Q: What does r2SCAN+rVV10 give for the initially clean (0001) facet of α-phase Al₂O₃ with HCl adsorbed to a surface density of 5.1 × 10¹⁴ molecules/cm² (1.37 nm² cell) (remark: from a provisional projection)?
A: The avg. ICOHP (O–Al back bonds, intact), before modification, surface O binding 1 added H is -5.83 eV and the mean ICOHP of the intact O–Al back bonds after modification, for surface O bonded to 1 added H is -4.00 eV.

Task: estimate the r2SCAN+rVV10 result for bare NiAl(110) following hydrogen adsorption, 8.7 × 10¹⁴ cm⁻² H added (0.92 nm² cell) (remark: from a provisional projection).
Answer: avg. ICOHP (Ni–Al back bonds, intact), before modification, surface Ni binding 2 added H -1.56 eV and mean ICOHP of the intact Ni–Al back bonds after modification, for surface Ni bonded to 2 added H -1.30 eV